Computed values

| Compound | Case | Method | Remark | Energy of adsorption before the reaction step (negative if bound) [eV] |
|---|---|---|---|---|
| amorphous SiO2 film surface carrying 4.1 fluorine atoms per nm² | etch step (*O)2SiF2 + Cl(g) → (*O)SiClF2 + *O• (Cl• breaking the Si-O back bond, from the Si side; once the site has reacted with 1 HF), 1.45 nm² cell, Si site starting with 1.56 and 1.57 Å bonds to F and 1.60 and 1.60 Å bonds to O | ωB97M-V//r²SCAN+rVV10 | not checked against measurements; one patch of a glass that a learned potential made; one site of one small amorphous model; the surface is metastable, as it has a lower form; without the halogen atom's spin-orbit coupling | -0.31 |